{"formula": "bismuth nickel manganese oxide", "sg": "No. 15", "xc": "r2SCAN+U", "magnetic moment per atom [μB per atom]": 0.5, "observed": "Bi2NiMnO6 (C2): saturation moment per atom 0.4 μB (bulk)"}
{"formula": "AcFeMoO₆", "sg": "No. 129", "xc": "r2SCAN+U", "magnetic moment per atom [μB per atom]": 0.0}